Computed values

r²SCAN+rVV10 run on PaCl3F2 (space group C2/m, no. 12) finished: net moment = 0.0 μB per atom
DFT-PBEsol run on GaCsO2 (space group P2_12_12_1, no. 19) finished: net moment = 0.0 μB per atom
r²SCAN+U run on NiAsO4 (space group P3_121, no. 152) (remark: the magnetic order is undecided) finished: net moment = 0.5 μB per atom
r²SCAN+U run on Fe5Co4Ge3O16 (space group Cm, no. 8) (remark: the magnetic order is undecided) finished: net moment = 1.0 μB per atom